Calculated properties

Al(CH3)3Cl_ads on copper (111)
functional: rev-vdW-DF2
Bader charge on the adsorbate (net): -0.57 e
adsorption-induced work function change at a coverage of one adsorbate per 0.9 nm²: 0.25 eV
harmonic ν_max of the adsorbate: 3007 1/cm

gas-phase dissociation Ru(EtCp)Et(CO)⁻ (rearranged) → Ru(EtCp)(CO)⁻ + C2H5
functional: ωB97M-V//ωB97X-D3(BJ)
remark: not checked against measurements
dissociation energy at 0 K: 2.55 eV

beta-Si3N4 [P63/m], interstitial O next to interstitial O, charge -1, C1 symmetry, local vibrational mode: the only one, mainly a stretch of N-N
functional: DFT (r2SCAN)
wave number within the harmonic approximation: 1240 1/cm
harmonic LVM frequency (defect nitrogen as ¹⁵N instead of ¹⁴N): 1217 1/cm
vibrational frequency in the harmonic approximation with an N at 1.37 Å from the defect's N labeled as ¹⁵N rather than ¹⁴N: 1224 1/cm

Re2C [P63/mmc, hexagonal], single-crystalline, (0001) top surface, I ∥ [11-20], specularity parameter p = 0 at all surfaces
functional: r2SCAN + a Boltzmann size-effect model
remark: not checked against measurements; its bulk resistivity comes from a calculation that missed its lab check
resistivity of a 5 nm wide square wire at 295 K: 42.4 uOhm cm
resistivity of a 10 nm wide square wire at 295 K: 26.5 uOhm cm
resistivity of a 20 nm wide square wire at 295 K: 18.5 uOhm cm

Y-substituted wurtzite AlN (8.33% cation-site substitution), (0001) film, in-plane biaxial strain 0%, a single quasi-random Al44Y4N48 configuration
functional: DFT (PBEsol)
remark: the same calculation in r2SCAN+rVV10 missed its lab check
k_t²: 10.0 %

gas-phase dissociative ionization e⁻ + SiMe2Cl → SiMe2 + Cl⁺ + 2 e⁻
functional: CCSD(T)//ωB97X-D3(BJ)
remark: not checked against measurements
thermodynamic energy threshold E_thr at 0 K: 16.62 eV

gas-phase reaction Ru(tmm)(CO)2 + Si(CH3)(OSiH3)3 → Ru(Si(OSiH3)3)(CH3)(tmm)(CO)2, second reactant: a molecular model of a methyl; surface modeled: a low-k organosilicate; tmm: trimethylenemethane
functional: ωB97M-V//ωB97X-D3(BJ)
remark: not checked against measurements
enthalpy of the singlet transition state relative to the separated reactants at 298 K: 23.5 kJ mol⁻¹

O interstitial in a TiN(001)/monoclinic HfO2(010)/TiN(001) stack containing 3.7 additional O per nm², host: monoclinic HfO2, distance from electrode surface plane: 10.4 Å at interface 1, defects per unit area: 9.4×10¹³ cm⁻²
functional: hybrid DFT (HSE06)
remark: one site in one model; the defect moves or rebonds away from this site; a lone defect's would differ; only one void was searched; not checked against measurements
defect formation energy at the electrode Fermi level, referenced to O2 molecules: -0.70 eV

amorphous InGaZnO4 (cooled at 3 K/ps), O atom (bonded to 2 In and 1 Zn; 3.53 Å from the defect) at an O vacancy (charge 0; the missing O was bonded to 1 In, 1 Ga and 2 Zn; nearest metals Zn at 1.7 Å, Ga at 1.8 Å, Zn at 2.3 Å, In at 2.4 Å and Zn at 2.9 Å)
functional: LAK on r2SCAN geometries
remark: such values missed their lab check; a learned potential made the glass
¹⁷O quadrupole coupling constant (C_Q): 3.70 MHz

dissociation of an isolated ZrOCl molecule into ZrCl and O⁻ upon capture of a free electron
functional: r2SCAN-D4//ωB97X-D3(BJ)
remark: not checked against measurements; a ground state's spin is unsure
thermodynamic energy threshold E_thr at 0 K: 6.34 eV

gaseous GeMe3(acac), name: (acetylacetonato)trimethylgermane
functional: binary-encounter-Bethe (BEB) theory on Hartree-Fock orbitals with an ωB97M-V threshold
remark: not checked against measurements
total electron impact ionisation cross-section at 70 eV: 25.5 Å²
total electron impact ionisation cross-section at 100 eV: 25.1 Å²
total electron impact ionisation cross-section at 200 eV: 20.2 Å²
total electron impact ionisation cross-section at 500 eV: 12.0 Å²
total electron impact ionisation cross-section at 1000 eV: 7.27 Å²

Cl-terminated Si(100)-(2×1), one Cl per surface dimer atom, reaction Si2H6 → SiH2(SiH3)* + H* (opening one of the surface's Si-Si bonds), cell footprint 1.18 nm²
functional: rev-vdW-DF2//r2SCAN+rVV10
remark: r2SCAN+rVV10 missed its lab check on barriers; a higher saddle may lie on the way
transition-state energy relative to the separated reactants: 1.81 eV